Simulation summary

Compound	Space group	Method	Result
ScPtAu2	I-4m2	r2SCAN meta-GGA	colour CIELAB (L*) 79; colour CIELAB (a*) -1; colour CIELAB (b*) 2; colour CIELAB (C*) 3
Mg5Al9	R-3m	r2SCAN meta-GGA	reflectance (450 nm) 85 %; reflectance (550 nm) 84 %; reflectance (633 nm) 84 %; reflectance (650 nm) 83 %
Cs2Ag2US4	C2/m	r2SCAN+rVV10	electron density of states mass 3.5 m_e; effective density of conduction states at 300 K 1.7e+20 per cm³; distance to the next conduction band of its spin 0.10 eV; distance to the conduction bottom of the other spin 0.77 eV; hole mass 2.6 m_e; hole density of states mass 2.8 m_e
HfNiPdPt	Pmmm	r2SCAN meta-GGA	nearest neighbours (Hf–Pt) 2.76 Å; nearest neighbours (Ni–Pd) 2.76 Å
silver(II) sulphate	Pnma	r2SCAN meta-GGA	largest spin moment within a sphere 0.40 μB; mean spin splitting in the top 1 eV of filled states 0.018 eV; mean spin splitting in the bottom 1 eV of empty states 0.014 eV; best other order less best altermagnet 4.8 meV per magnetic atom
Ca2Rh2In	C2/c	r2SCAN meta-GGA	states at the Fermi level per eV per atom of its element (Ca 3d) 0.17; states at the Fermi level per eV per atom of its element (Rh 4d) 0.44; states at the Fermi level per eV per atom of its element (In 5s) 0.091; states at the Fermi level per eV per atom of its element (In 5p) 0.43
SrRh2Al3	Cmcm	r2SCAN meta-GGA	states at the Fermi level 0.36 per eV per atom
BiIn2TeO8	Cmmm	r2SCAN meta-GGA	states at Fermi level with spin-orbit coupling 0.11 per eV per atom
Ca5Mg	P4/mmm	r2SCAN meta-GGA	bulk modulus 20 GPa
Ir2InB	Imm2	r2SCAN meta-GGA	interband ε2 (3 eV) 12; interband ε2 (5 eV) 12
NdMg5Ni	Cmcm	r2SCAN meta-GGA	field gradient Vzz (Ni) 3.87 ×10²¹ V/m²; field gradient's asymmetry (Ni) 0.38; quadrupole coupling size (Ni) 15.1 MHz; highest NQR line (Ni) 7.75 MHz
RhIrSe6	P-1	r2SCAN meta-GGA	mean Bader charge (Rh) 0.29 e; mean Bader charge (Ir) 0.22 e; mean Bader charge (Se) -0.08 e
SrSn5	Immm	r2SCAN meta-GGA	colour CIELAB (L*) 89; colour CIELAB (a*) 1; colour CIELAB (b*) 2; colour CIELAB (C*) 2
CuAgZnAl	P4mm	r2SCAN meta-GGA	permittivity at 633 nm (ε1) -8.1; permittivity at 633 nm (ε2) 26
Nb2VFe	P4/mmm	r2SCAN meta-GGA	quadrupole coupling size (V) 2.45 MHz; highest NQR line (V) 0.524 MHz; field gradient Vzz (Fe) 2.86 ×10²¹ V/m²; field gradient's asymmetry (Fe) 0.00
Y2Cu2O5	Pna2_1	r2SCAN meta-GGA	bulk modulus 130 GPa